crystal; symmetry; functional; result
orthorhombic SnP (tin monophosphide); Cmcm; r2SCAN; formation energy 0.11 eV atom⁻¹
trigonal CdSnTe2; P3m1; a fit to the RPA's screening (on r²SCAN's bands); screening parameter 1.13 Å⁻¹